{"formula": "trigonal Au5CuSn6", "sg": "P-3m1", "case": "(10-10) facet, slab thickness = 11.2 Å", "xc": "r²SCAN", "remark": "doubtful: it includes the strain energy of another functional's geometry", "γ_surf [J/m^2]": 0.70}
{"formula": "cubic MoCoSi", "sg": "F-43m", "case": "(110) facet, slab thickness = 3.9 Å", "xc": "SevenNet-0 (machine-learned potential)", "γ_surf [J/m^2]": 1.91}
{"formula": "HfSnO4", "sg": "Cmmm", "case": "(100) surface, 10.3 Å film", "xc": "LDA", "remark": "doubtful: it includes the strain energy of another functional's geometry", "γ_surf [J/m^2]": 1.28}
{"formula": "monoclinic PbSnTe2", "sg": "C2/m", "case": "(010) facet, slab thickness = 11.5 Å", "xc": "GGA-PBE", "γ_surf [J/m^2]": 0.32}
{"formula": "tetragonal In5As4Sb", "sg": "I-4m2", "case": "(100) facet, slab thickness = 8.8 Å", "xc": "r²SCAN", "remark": "doubtful: it includes the strain energy of another functional's geometry", "γ_surf [J/m^2]": 0.52}
{"formula": "Pb3S2Se", "sg": "Immm", "case": "(010) surface, 9.0 Å film", "xc": "GGA-PBEsol", "γ_surf [J/m^2]": 0.29}
{"formula": "zinc-blende aluminum antimonide", "case": "(110) facet, slab thickness = 8.7 Å", "xc": "MACE-MPA-0+D3(BJ) (machine-learned potential)", "γ_surf [J/m^2]": 0.72}
{"formula": "rhombohedral MgZnO2", "sg": "R3m", "case": "(11-20) facet, slab thickness = 6.5 Å", "xc": "r2SCAN+rVV10", "γ_surf [J/m^2]": 1.47}
{"formula": "orthorhombic HfTiGe2", "sg": "Amm2", "case": "(010) facet, slab thickness = 3.8 Å", "xc": "MS2", "remark": "doubtful: it includes the strain energy of another functional's geometry", "γ_surf [J/m^2]": 1.94}
{"formula": "trigonal NiAuSn2", "sg": "P-3m1", "case": "(11-20) facet, slab thickness = 6.3 Å", "xc": "r²SCAN", "remark": "doubtful: it includes the strain energy of another functional's geometry", "γ_surf [J/m^2]": 0.97}
{"formula": "wurtzite GaP", "sg": "P63mc", "case": "(10-10) surface, 16.6 Å film", "measured": "GaP (zinc-blende, F-43m): surface energy = 1.9 J/m² ((110) face)", "xc": "PET-OMat-S (machine-learned potential)", "γ_surf [J/m^2]": 0.65}
{"formula": "rhombohedral InAlAsSb", "sg": "R3m", "case": "(11-20) facet, slab thickness = 4.4 Å", "xc": "PET-MAD-S 1.6 (machine-learned potential)", "γ_surf [J/m^2]": 0.43}
{"formula": "TaGe2", "sg": "Fddd", "case": "(001) surface, 11.1 Å film", "xc": "GGA-PBEsol", "γ_surf [J/m^2]": 1.74}
{"formula": "monoclinic Cu2GeS3", "sg": "Cc", "case": "(010) surface, 5.7 Å film", "xc": "MACE-MPA-0+D3(BJ) (machine-learned potential)", "γ_surf [J/m^2]": 0.68}
{"formula": "face-centered cubic tin", "case": "(110) facet, slab thickness = 6.8 Å", "measured": "Sn (I41/amd): mean surface energy = 0.685 J/m² (solid-vapour, at the melting point)", "xc": "PET-OMat-S (machine-learned potential)", "γ_surf [J/m^2]": 0.20}
{"formula": "PtNiGeSi", "sg": "Pmn21", "case": "(100) surface, 3.5 Å film", "xc": "GGA-PBE", "remark": "doubtful: it includes the strain energy of another functional's geometry", "γ_surf [J/m^2]": 1.18}